Simulation summary

At the LAK with a full core hole on r2SCAN geometries level, an O atom (neighbours Ga at 1.91 Å (which has 4 O), Ga at 1.92 Å (4 O), Ga at 1.97 Å (5 O), Zn at 2.06 Å (6 O)) in glassy InGaZnO₄ (quenched sample no. 2, free of defects, convolved with a 1 eV broadening function, energies calibrated on the observed peak of ZnO) (remark: such values missed their lab check; a learned potential made the glass) shows an O K-edge absorption threshold (taken at a cross-section of 0.25 Mb) of 532.84 eV, an O K-edge XAS centroid (528–548 eV) of 539.23 eV, an O K-edge XAS peak position (1st of 2 peaks) of 534.9 eV and an O K-edge absorption peak energy (2nd of 2 peaks) of 540.0 eV.